{"formula": "monoclinic Pb5Si4C3", "sg": "Pm, monoclinic", "case": "at p = 1 GPa", "xc": "DFT (r2SCAN)", "largest C–ligand distance in the first coordination shell [Å]": 1.802, "(V − V0)/V0 [%]": -1.834}
{"formula": "C22H18N2O2S4", "sg": "P21/c", "case": "at 2 GPa", "xc": "r2SCAN+D3(BJ)", "largest C–ligand distance in the first coordination shell [Å]": 1.499, "(V − V0)/V0 [%]": -11.36}
{"formula": "triclinic HfTi3CN2", "sg": "P1, triclinic", "xc": "DFT (r2SCAN)", "largest C–ligand distance in the first coordination shell [Å]": 2.223}
{"formula": "Y2Cr2C3", "sg": "C2/m", "case": "+1% biaxial strain in the (001) plane", "xc": "DFT (r2SCAN)", "largest C–ligand distance in the first coordination shell [Å]": 1.966, "out-of-plane strain normal to (001) [%]": -0.852}